Calculated properties

Calculations on a (2-1-12)-oriented AgS6Ti3 surface in P-31m with r²SCAN yield a surface energy γ of 0.35 J/m2. With HSE06, we obtain for Hg2In3S12ScSn2 in Imm2 a calculated band-gap energy of 1.89 eV. With r2SCAN+rVV10, for its lowest face, we obtain for B32CsN8O8Ti28 in P-6m2 a surface energy of 0.31 J/m2 and an electron work function of 1.71 eV. Calculations on PdSrTe in P213 with r²SCAN yield a cell volume per atom of 27.9 Å^3/atom.